Calculated properties

ScAgAu4 (space group C2/m) / DFT (r2SCAN) / Fermi-level DOS projected onto Sc 3d orbitals (per eV per Sc atom) 0.78 / Fermi-level DOS projected onto Ag 4d orbitals (per eV per Ag atom) 0.087 / Fermi-level DOS projected onto Au 5d orbitals (per eV per Au atom) 0.074